With rVV10, we obtain for SnW4S3Se7 (space group P3m1) (on the lattice of SnPt4S3Se7) a DOS within ~0.4 eV of E_F of 0.743 states/eV per atom.